First-principles data

Calculations on Ni5Pt7 (space group C2/m, #12) with DFT-r2SCAN yield a ρ of 16.8 g/cm3.